First-principles data

crystal; system; functional; remark; reaction energy per O atom for H2O(g) → O* + H2(g), negative if exothermic [eV]
atomic O adlayer on the stepped Ru(10-15) surface; 4.9 at./nm² of O; RPBE on rescaled rev-vdW-DF2 geometries; the same calculation in rev-vdW-DF2 missed its lab check on pure metals; -0.21
O-atom adlayer on ZrSi2(021) (Si-terminated); axes c < a < b, 4.9 O atoms/nm²; BEEF-vdW on rescaled rev-vdW-DF2 geometries; the same calculation in rev-vdW-DF2 missed its lab check on pure metals; -1.20
layer of O atoms adsorbed on the Ir(111) surface; 15.5 at./nm² of O; r²SCAN+rVV10 on rescaled rev-vdW-DF2 geometries; "the same calculation in rev-vdW-DF2 missed its lab check on pure metals; metastable, as a structure with a displaced host atom lies lower"; 1.31
layer of atomic O on the Mo/Si-terminated tetragonal MoSi2(110) surface; 5.6 at./nm² of O; RPBE on rescaled rev-vdW-DF2 geometries; the same calculation in rev-vdW-DF2 missed its lab check on pure metals; -0.52
layer of atomic O on the Si-terminated C49-TiSi2(021) surface; axes a < c < b, 9.8 O atoms/nm²; RPBE on rescaled rev-vdW-DF2 geometries; "the same calculation in rev-vdW-DF2 missed its lab check on pure metals; the real surface would probably be partly covered by its own adatoms; the layer reconstructs the surface, and other reconstructions may be lower"; -0.93
layer of atomically adsorbed O on the Ti5Si3(0001) face terminated by both Si and Ti; 4.2 at./nm² of O; BEEF-vdW on rescaled rev-vdW-DF2 geometries; the same calculation in rev-vdW-DF2 missed its lab check on pure metals; -2.04